TASK gives a regular Si-Si bond adjacent to the SiO2-on-relaxed-Si0.25Ge0.75(001) interface (0.4 Å into the Si0.25Ge0.75 from interface 1, at a site bonded to 1 Ge + 1 O + 2 Si) (remark: one site in one model; shallow levels aren't counted) a stable charge state for E_F from E_V to E_C in Si0.25Ge0.75 of 0.00 e.